Calculated properties

compound  space group  system  functional  remark  result
Ru2CoSb  Fm-3m, no. 225  biaxially strained by +1% in the (111) plane  optB88-vdW+SOC  -  near-Fermi-level density of states (DOS, window half-width ≈ 0.2 eV) 1.061 states/eV per atom; largest on-site spin moment 1.637 Bohr magnetons; max. abs. orbital moment on a single atom 0.135 Bohr magnetons
Cu4Ni3Ru  P-4m2, no. 115  -  DFT (LDA)  doubtful  C44 124.2 GPa; Hill-averaged Poisson ratio 0.344; longitudinal sound velocity vl (polycrystalline) 5.784 km/s; aggregate shear-wave velocity VS 2.821 km/s; elastic Debye temperature θD 425.8 K
MgCu7S5Se3  P3m1  -  hybrid DFT (HSE06)  doubtful: it includes the strain energy of another functional's geometry  E_form -0.2 eV/atom
Ga7As6Sb  R3m, no. 160  biaxially strained by +1% in the (0001) plane  hybrid DFT (HSE06)  -  calculated smallest direct gap 0.420 eV
CdCuPdLa  R3m, no. 160  -  WC  -  near-Fermi-level density of states (DOS, window half-width ≈ 0.2 eV) 0.574 states/eV per atom; mean Fermi velocity ⟨vF⟩ 4.988 10⁵ m/s
Al6Ir3Co3Ta4  C2, no. 5  -  PET-OMat-S (machine-learned potential)  -  lowest optical phonon frequency at Γ (imaginary shown as negative) 53.13 cm⁻¹
Ti4Mn  I4/m  -  PET-OMat-S (machine-learned potential)  -  bulk modulus B 122 GPa
HfSc3N4  Cmmm, no. 65  -3% strain applied along the [001] axis  DFT (r2SCAN)  -  maximum first-shell bond length around nitrogen 2.297 Å; strain averaged over the two transverse directions 0.588 %
Al2PAs  R3m  -  DFT (r2SCAN)  -  calculated bandgap 1.7 eV
Cs3CrO8  I-42m  -  vdW-DF2  -  E_form -1.4 eV/atom
Hg2PdTi  P4/mmm, no. 123  -  DFT-PBEsol  not the ground state; doubtful  mean Fermi velocity ⟨vF⟩ 2.984 10⁵ m/s
C3Se8  P-1, no. 2  -  r²SCAN+rVV10  -  calculated bandgap 1.2 eV
Cu16AuAg3Hf4  P-43m, no. 215  -  DFT-PBEsol  -  volume per atom 13 A^3/atom
CCl3F  Pnma, no. 62  pressure: 6 GPa  DFT (LDA)  doubtful  CBM effective mass 3.43 m0
Ti5WC2  Pm  -  PET-OMat-S (machine-learned potential)  -  E_form -0.4 eV/atom
Ni5CuSb2  R3m  R3m order with 75% unlike pairs  optPBE-vdW  -  near-Fermi-level density of states (DOS, window half-width ≈ 0.4 eV) 0.684 states/eV per atom
C6Cl2N4S2  P21/c, no. 14  pressure: 2 GPa  DD-RSH-CAM  -  calculated smallest direct gap 2.716 eV
Sn2Sc2O7  Fd-3m, no. 227  -  DFT (r2SCAN)  -  E_form -2.7 eV/atom
SnGa3Pd2Sc6  I4mm, no. 107  -  DFT (r2SCAN)  -  near-Fermi-level density of states (DOS, window half-width ≈ 0.4 eV) 0.642 states/eV per atom
Ba2MoWO6  Fm-3m  -  DFT-PBEsol  doubtful  bulk modulus B 194 GPa
VHf2Te6  C2/m, no. 12  -  MGGAC  -  total magnetic moment per atom 0.2 μB/atom
CaSbAsO6  P312, no. 149  -  DFT-PBEsol  doubtful: two programs disagree under PBEsol  hole effective mass (harmonic mean over directions) 3.428 m0
GaPd4Pt4  I4/mmm, no. 139  -  HSEsol  -  volume per atom 14 A^3/atom
Hg3Cd3SSe5  P3m1, no. 156  -  hybrid DFT (HSE06)  -  calculated smallest direct gap 0.593 eV; hole effective mass (harmonic mean over directions) 0.164 m0
ZrFeSb  P63mc  -  DFT (LDA)  -  total magnetic moment per atom 0.3 μB/atom
TlAg2RbSe2  C2/m, no. 12  -  PET-MAD-S 1.6 (machine-learned potential)  -  bulk modulus B 33 GPa
Bi4InAlSe8  P2/m, no. 10  +2% strain along [100], no Poisson relaxation  r²SCAN-L  -  near-Fermi-level density of states (DOS, window half-width ≈ 0.4 eV) 0.380 states/eV per atom
KNiO6I  P312  -  DFT (r2SCAN)  -  volume per atom 14 A^3/atom
Pb4SSe2Te  C2/m  -1.5% biaxial strain in the (001) plane  DFT (r2SCAN)  -  hole effective mass (harmonic mean over directions) 0.134 m0; ΔE vs. the undeformed cell 4.193 meV atom⁻¹; mean in-plane stress (negative in compression) -1.487 GPa
WCo2  Fd-3m  spins alternating (001) planes  DFT (r2SCAN)  -  total magnetic moment per atom 0.0 μB/atom
YAl2GaN4  Cmmm  -  hybrid DFT (HSE06)  -  E_form -0.9 eV/atom
CdPb4Se5  R-3m, no. 166  -  PET-MAD-S 1.6 (machine-learned potential)  -  bulk modulus B 51 GPa